DFT results

compound & symmetry & observed & theory & remark & formation energy per atom [eV/atom] \\
\hline
K$_2$AgI$_2$Br & #71 & - & PET-OMat-S (machine-learned potential) & - & -1.21 \\
AgMn$_2$GaSe$_4$ & #121 & - & hybrid DFT (HSE06) & not the ground state & -0.81 \\
gallium(III) antimonide & #205 & GaSb (F-43m): formation enthalpy -41.8 kJ/mol, or -0.217 eV/atom (298 K) & DFT (LDA) & doubtful: it includes the strain energy of another functional's geometry & -0.04 \\
Sr$_2$ZnPAs & #36 & - & AM05 & doubtful: it includes the strain energy of another functional's geometry & -0.92 \\
MoCr5 & C2/m & - & vdW-DF-cx & doubtful: it includes the strain energy of another functional's geometry & 0.06 \\
AlNbO4 & F-43m & - & MACE-MPA-0 (machine-learned potential) & - & -2.91 \\
iron dicarbide & #59 & - & DFT-PBEsol & - & 0.46 \\
Hg3ZnSeTe3 & Pm & - & BEEF-vdW & - & -0.15 \\
MoV & #221 & - & DFT (LDA) & - & -0.13 \\
MnPtO3 & R-3 & - & mBEEF & doubtful: it includes the strain energy of another functional's geometry & -1.20 \\
GaAlIn2SbAs3 & Pmm2 & - & WC & - & -0.23 \\
ZrPd$_2$O$_6$ & #162 & - & DFT-PBEsol & - & -1.40 \\
SrCo$_2$Sn$_2$ & #139 & - & DFT (LDA) & doubtful: it includes the strain energy of another functional's geometry & -0.26 \\
K2AgCuTe2 & P-6m2, No. 187 & - & DFT-PBEsol & - & -0.56 \\
InGa3P2Sb2 & P-4m2 & - & DFT (r2SCAN) & - & -0.27 \\
WZrSi$_2$ & #11 & - & PET-OMat-S (machine-learned potential) & - & -0.43 \\